First-principles data

Within DFT-PBEsol, Zr2Ti2VN5 in R-3m (+1.6% biaxial strain parallel to (0001)) is found to have a density of states within about 0.2 eV of the Fermi level of 0.497 states/eV per atom, an energy relative to the unstrained cell of 7.222 meV/atom and a mean in-plane stress, positive in tension of 7.132 GPa.
AuAlH4 in Cmmm was studied in rev-vdW-DF2, where its formation energy equals 0.2 eV per atom.